Cu₄ICl₃ (No. 215) was studied in optB88-vdW, where its conduction-band effective mass equals 0.20 mₑ.